Simulation summary

Q: What does r2SCAN+D3(BJ) give for Cl (Cmce)?
A: The energy relative to the I-43m phase is -116.5 meV/atom.